[Stillinger-Weber (force field)] Cd4SSe2Te (Amm2, No. 38): volume = 28.4 Å³ per atom
[r²SCAN] Hf5Zn (P-62m, No. 189): volume = 21.0 Å³ per atom